Simulation summary

With PBEsol at r2SCAN's lattice, we obtain for S on N's site next to interstitial N in wurtzite GaN in P63mc (charge 0, Cs symmetry, local vibrational mode: the highest of 4, shared by the defect's N and S) a harmonic frequency of 917 cm^-1.

With r2SCAN+rVV10, we obtain for the band of the Si-N stretch of NH2 bonded to Si (mixed with the motion of the slab's own bonds; one mode per cell) at the reacting site after the step N-H* + SiMe2(NMe2)2 → N-SiMe(NMe2)2* + CH4 on NH2/NH-terminated β-Si3N4(0001) (6.0 NH2 nm⁻², 6.0 NH nm⁻²) (computational cell 1.5 nm² in area) (remark: such values missed their lab check in r2SCAN+rVV10; the product may have lower forms) a harmonic vibrational frequency of 849 cm^-1 and a harmonic vibrational frequency upon H-to-D isotopic substitution of 812 cm^-1.

Calculations on Si_In in bixbyite indium oxide in Ia-3, No. 206 (charge +1, S6 symmetry, local vibrational mode: the highest of 3 found about its light atoms, mostly of atoms other than the defect's Si) with HSE06 at r2SCAN's lattice (remark: its lab check passed, but had no case like this; further local modes may be missing) yield a harmonic frequency of 667 cm^-1.

With RPBE at r2SCAN's lattice, we obtain for C_i in baddeleyite-type hafnium oxide (charge +4, C1 symmetry, local vibrational mode: the 3rd highest of 4) (remark: its lab check passed, but had no case like this; the structure may be metastable in r2SCAN) a harmonic frequency of 954 cm^-1.

Calculations on the H_i–Fe_Ga center in beta-gallium oxide (charge +1, at a 6-fold site of Ga, Cs symmetry, local vibrational mode: the 2nd highest of 3, a bend or wag of H across its bond to O) with DFT-r2SCAN yield a harmonic frequency of 1389 cm^-1, a harmonic vibrational frequency of the deuterated defect (H → D) of 1005 cm^-1 and a harmonic wavenumber after ¹⁶O → ¹⁸O isotopic substitution of one oxygen atom 1.06 Å from the defect's hydrogen of 1387 cm^-1.

With RPBE at r2SCAN's lattice, we obtain for C on O's site next to N on O's site in α-quartz SiO2 in P3221 (charge +1, C1 symmetry, local vibrational mode: the 2nd highest of 2, in a phonon gap) (remark: its lab check passed, but had no case like this; may lie within the host's longitudinal optical band) a harmonic frequency of 884 cm^-1.

With ωB97X-D3(BJ), we obtain for gaseous BBr3⁻ (doublet, anion of: boron tribromide) a vibrational wavenumber in the harmonic approximation (mode 1 out of 6, lowest first) of 130 cm^-1, a vibrational wavenumber in the harmonic approximation (mode 2 out of 6, lowest first) of 131 cm^-1, a vibrational wavenumber in the harmonic approximation (mode 3 out of 6, lowest first) of 200 cm^-1, a vibrational wavenumber in the harmonic approximation (mode 4 out of 6, lowest first) of 418 cm^-1, a vibrational wavenumber in the harmonic approximation (mode 5 out of 6, lowest first) of 633 cm^-1 and a vibrational wavenumber in the harmonic approximation (mode 6 out of 6, lowest first) of 633 cm^-1.

With HSE06 at r2SCAN's lattice, we obtain for the C_i–In_Si center in diamond cubic silicon (charge -1, Cs symmetry, local vibrational mode: the highest of 3) a vibrational wavenumber in the harmonic approximation using a cell with 64 sites and a single k point of 1127 cm^-1.

Calculations on N_i in wurtzite zinc oxide (charge 0, Cs symmetry, local vibrational mode: the highest of 3, mainly a stretch of O-N) with PBEsol at r2SCAN's lattice (remark: its lab check passed, but had no case like this) yield a harmonic frequency of 1106 cm^-1.

Calculations on the H_i–Y_Sn center in α-tin monoxide in P4/nmm, No. 129 (charge 0, C4v symmetry, local vibrational mode: the 2nd highest of 2, a bend or wag of H across its bond to Y, 2-fold degenerate) with PBEsol at r2SCAN's lattice yield a harmonic frequency of 585 cm^-1.

With RPBE at r2SCAN's lattice, we obtain for the O_i–Al_Ga center in IGZO in P2/m, No. 10 (Ga and Zn ordered in rows, charge +2, C1 symmetry, local vibrational mode: the 2nd highest of 5) (remark: its lab check passed, but had no case like this) a harmonic frequency of 783 cm^-1.

With DFT-PBEsol, we obtain for the band of the bend of OH bonded to Ge (2 modes per cell) at the reacting site before the step O-H* + Hf(NMe2)4 → O-Hf(NMe2)3* + HNMe2 on (OH + H)/Ge(100)-(2×1) with one pair on every dimer and all pairs oriented alike along the row (computational cell 1.3 nm² in area) an intensity-weighted average harmonic wavenumber of 911 cm^-1.

Calculations on gaseous AsO2F⁻ (doublet, anion of: fluorodioxoarsenic) with ωB97X-D3(BJ) yield a vibrational wavenumber in the harmonic approximation (mode 1 out of 6, lowest first) of 273 cm^-1, a vibrational wavenumber in the harmonic approximation (mode 2 out of 6, lowest first) of 284 cm^-1, a vibrational wavenumber in the harmonic approximation (mode 3 out of 6, lowest first) of 322 cm^-1, a vibrational wavenumber in the harmonic approximation (mode 4 out of 6, lowest first) of 558 cm^-1, a vibrational wavenumber in the harmonic approximation (mode 5 out of 6, lowest first) of 874 cm^-1 and a vibrational wavenumber in the harmonic approximation (mode 6 out of 6, lowest first) of 897 cm^-1.

With rev-vdW-DF2, we obtain for the band of the antisymmetric deformation of CH3 bonded to Si (mixed with the antisymmetric deformation of CH3 bonded to Ru and Si; 2 modes per cell) at the reacting site before the step Cl* + SiMe3* → SiMe3Cl (earlier: SiMe3Cl dissociates at its bond to Cl) on bare Ru(0001) (1.0 nm² cell) (remark: such values missed their lab check in r2SCAN+rVV10) an intensity-weighted average harmonic wavenumber of 1395 cm^-1.

Calculations on the band of the Al-O stretch of OH bonded to two Al (mixed with the motion of the slab's own bonds; 3 modes per cell) at the reacting site after the step O-H* + HfCl4 → O-HfCl3* + HCl on hydroxylated (0001) surface of α-Al2O3 at a bridging OH coverage of 15.3 nm⁻² (computational cell 1.4 nm² in area) with DFT-PBEsol (remark: such values missed their lab check in r2SCAN+rVV10; the product may have lower forms; less sure, as it couples to atoms that were held) yield an intensity-weighted average harmonic wavenumber of 679 cm^-1.

Calculations on gaseous NiH2⁺ (doublet, rearranged, cation of: nickel dihydride) with ωB97X-D3(BJ) yield a vibrational wavenumber in the harmonic approximation (mode 1 out of 3, lowest first) of 1198 cm^-1, a vibrational wavenumber in the harmonic approximation (mode 2 out of 3, lowest first) of 1413 cm^-1 and a vibrational wavenumber in the harmonic approximation (mode 3 out of 3, lowest first) of 3858 cm^-1.

Calculations on the band of the antisymmetric N-H stretch of weakly hydrogen-bonded NH2 bonded to Al (4 modes per cell) at the reacting site after the step N-H* + MoO2Cl2 → N-MoO2Cl* + HCl on AlN(10-10), with one NH2 on each top Al and one H on each top N (0.9 nm² cell) with rev-vdW-DF2 (remark: the product may have lower forms) yield an intensity-weighted average harmonic wavenumber of 3417 cm^-1.

With DFT-r2SCAN, we obtain for the V_W–O_Se center in 2H-tungsten diselenide (2H polytype, at the measured lattice, charge 0, Cs symmetry, local vibrational mode: the 3rd highest of 4) (remark: the ground state's spin is unsure; may lie within the host's longitudinal optical band) a harmonic frequency of 323 cm^-1.

Calculations on gaseous InFCl⁻ (singlet, anion of: chlorofluoroindium) with ωB97X-D3(BJ) yield a vibrational wavenumber in the harmonic approximation (mode 1 out of 3, lowest first) of 122 cm^-1, a vibrational wavenumber in the harmonic approximation (mode 2 out of 3, lowest first) of 230 cm^-1 and a vibrational wavenumber in the harmonic approximation (mode 3 out of 3, lowest first) of 434 cm^-1.

With PBEsol at r2SCAN's lattice, we obtain for the O_i–B_C center in 4H-silicon carbide in P6_3mc, No. 186 (4H polytype, charge +1, Cs symmetry, local vibrational mode: the 2nd highest of 4, an asymmetric Si-B-Si stretch) a harmonic frequency of 990 cm^-1.

With rev-vdW-DF2, we obtain for the band of the bend of OH bonded to two Sr (mixed with the skeletal bend at OH bonded to two Sr and Ti; 5 modes per cell) on hydroxylated tetragonal SrTiO3(001), SrO-ended, with 3.3 OH that bridge two Sr and 3.3 lattice OH per nm² (computational cell 1.2 nm² in area) (remark: such values missed their lab check in r2SCAN+rVV10; the real surface's full reconstruction is left out) an intensity-weighted average harmonic wavenumber of 471 cm^-1.

With RPBE at r2SCAN's lattice, we obtain for C_i in monoclinic zirconia in P2_1/c, No. 14 (charge +4, C1 symmetry, local vibrational mode: the 2nd highest of 4) (remark: its lab check passed, but had no case like this; the structure may be metastable in r2SCAN) a harmonic frequency of 1387 cm^-1.

Calculations on O on As's site next to interstitial H in zinc-blende AlAs in F-43m (charge 0, Cs symmetry, local vibrational mode: the 3rd highest of 10 found about its light atoms, a bend or wag of H across its bonds to Al and Al) with RPBE at r2SCAN's lattice (remark: further local modes may be missing) yield a vibrational wavenumber in the harmonic approximation using a cell with 64 sites and a single k point of 596 cm^-1.

Calculations on the band of the antisymmetric Si-H stretch of SiH2 bonded to two Si (one mode per cell) at the reacting site after the step Si2H6(g) → Si2H5* + H* (at the two atoms of one dimer (bare Si and bare Si)) on clean Si0.25Ge0.75(001)-2×1 (2.5 nm² cell) with r2SCAN+rVV10 (remark: the product may have lower forms) yield a harmonic vibrational frequency of 2190 cm^-1, an anharmonic wavenumber ν̃_anh (Morse approximation) of 2113 cm^-1 and a harmonic vibrational frequency upon H-to-D isotopic substitution of 1583 cm^-1.